First-principles data

CaCu4P2 [#166] / r²SCAN / cell volume per atom 14.7 Å³ per atom